Compound & System & Theory & Remark & Result \\
\hline
(Al, F) co-doped rutile TiO2 with 1 Al replacing Ti and 1 F replacing O in 8 formula units & lowest arrangement found, (110) film clamped to the lattice of IrO2, space group Cm & PBEsol & not checked against measurements & lowest non-acoustic phonon frequency at the gamma point (24-atom cell, LO-TO splitting omitted) 63 cm^-1; Gamma-point frequency of the top optical branch (24-atom cell, nonanalytic term omitted) 844 cm^-1 \\
(N, H) co-doped anatase TiO2 (1 N_O + 1 H_i in 16 f.u.) & lowest arrangement found, stress-free, space group Pm & PBEsol & not checked against measurements & lowest non-acoustic phonon frequency at the gamma point (49-atom cell, LO-TO splitting omitted) 67 cm^-1; Gamma-point frequency of the top optical branch (49-atom cell, nonanalytic term omitted) 3220 cm^-1 \\
Sr-site-substituted SrHfO3 in the perovskite structure (2 Ba per 8 f.u.) & one quasi-random cell, stress-free, space group P21/m & PBEsol & not checked against measurements & lowest non-acoustic phonon frequency at the gamma point (40-atom cell, LO-TO splitting omitted) 63 cm^-1; Gamma-point frequency of the top optical branch (40-atom cell, nonanalytic term omitted) 814 cm^-1 \\
(Y, Ta) co-doped SrTiO3 perovskite (1 Y and 1 Ta on Ti sites per 8 f.u.) & lowest arrangement found, stress-free, space group P1 & PBEsol & not checked against measurements & lowest non-acoustic phonon frequency at the gamma point (40-atom cell, LO-TO splitting omitted) 67 cm^-1; Gamma-point frequency of the top optical branch (40-atom cell, nonanalytic term omitted) 841 cm^-1 \\
superlattice of alternating (110) layers of perovskite SrTiO3 and SrZrO3 & 1 and 1 cation planes in turn, stress-free, space group P21 & PBEsol & not checked against measurements & lowest non-acoustic phonon frequency at the gamma point (40-atom cell, LO-TO splitting omitted) 64 cm^-1; Gamma-point frequency of the top optical branch (40-atom cell, nonanalytic term omitted) 804 cm^-1 \\
Ti-site-substituted BaTiO3 in the perovskite structure (3 Zr per 8 f.u.) & one quasi-random cell, stress-free, space group Cm & PBEsol & not checked against measurements & lowest non-acoustic phonon frequency at the gamma point (40-atom cell, LO-TO splitting omitted) 72 cm^-1; Gamma-point frequency of the top optical branch (40-atom cell, nonanalytic term omitted) 827 cm^-1 \\
TiO2 in the anatase structure & (100) film at +0.5% biaxial strain, space group Imma & PBEsol & not checked against measurements & lowest non-acoustic phonon frequency at the gamma point (24-atom cell, LO-TO splitting omitted) 66 cm^-1; Gamma-point frequency of the top optical branch (24-atom cell, nonanalytic term omitted) 802 cm^-1 \\
SrZrO3 with the perovskite structure & (001) film at -3% biaxial strain, space group P21/m & PBEsol & not checked against measurements & lowest non-acoustic phonon frequency at the gamma point (20-atom cell, LO-TO splitting omitted) 73 cm^-1; Gamma-point frequency of the top optical branch (20-atom cell, nonanalytic term omitted) 816 cm^-1 \\
rutile TiO2 supercell (8 formula units) containing 1 oxygen vacancy and 2 Al substituting for Ti & lowest arrangement found, (101) film at -2% biaxial strain, space group P1 & PBEsol & not checked against measurements & lowest non-acoustic phonon frequency at the gamma point (23-atom cell, LO-TO splitting omitted) 93 cm^-1; Gamma-point frequency of the top optical branch (23-atom cell, nonanalytic term omitted) 870 cm^-1 \\
TiO2 in the rutile structure with Hf occupying 3 of the Ti sites in 8 formula units & one quasi-random cell, stress-free, space group Imm2 & PBEsol & not checked against measurements & lowest non-acoustic phonon frequency at the gamma point (24-atom cell, LO-TO splitting omitted) 38 cm^-1; Gamma-point frequency of the top optical branch (24-atom cell, nonanalytic term omitted) 809 cm^-1 \\
perovskite BaSnO3 & (111) film at 0% biaxial strain, space group R-3c & PBEsol & not checked against measurements; its symmetry isn't settled & lowest non-acoustic phonon frequency at the gamma point (20-atom cell, LO-TO splitting omitted) 18 cm^-1; Gamma-point frequency of the top optical branch (20-atom cell, nonanalytic term omitted) 736 cm^-1 \\
perovskite cell of 8 SrHfO3 units with co-substitution of 1 Sr by La and 1 O by N & lowest arrangement found, stress-free, space group Pm & PBEsol & not checked against measurements & lowest non-acoustic phonon frequency at the gamma point (40-atom cell, LO-TO splitting omitted) 61 cm^-1; Gamma-point frequency of the top optical branch (40-atom cell, nonanalytic term omitted) 826 cm^-1 \\